compound & system & theory & remark & distance from adsorbate Cl to the bonded surface Si atom [Å] & height h above the top non-H atom of the adsorbate-free slab [Å] \\
\hline
bare β-Si3N4(0001) & Cl atom (bonded to Si of the surface) of reacted SiHCl3 (split into Cl2HSi (on N and Si) and Cl (on Si)), coverage 0.67 per nm² & r²SCAN+rVV10 & the surface is metastable, as it has a lower form; other products may be lower & 2.02 & 1.5 \\